Calculated properties

| compound | symmetry | method | ratio of absorption cross-section to particle volume for a small sphere suspended in water at wavelengths of 400 to 700 nm [μm²/μm³] | ratio of absorption cross-section to particle volume for a small sphere suspended in water at wavelengths of 700 to 1350 nm [μm²/μm³] |
|---|---|---|---|---|
| Y2Ru2Zn3 | C2/m | DFT-r2SCAN | 15 | 5.3 |
| BaAu2SnGe | P4/nmm | DFT-r2SCAN | 22 | 6.3 |